Calculated properties

crystal  space group  method  remark  energy of mixing from LaSb and LaBi in the Fm-3m structure [meV/atom]
La4Bi3Sb  Pm-3m, #221  SCAN  doubtful: it includes the strain energy of another functional's geometry  1.860
La4BiSb3  Pm-3m, #221  PW91  doubtful: it includes the strain energy of another functional's geometry  2.554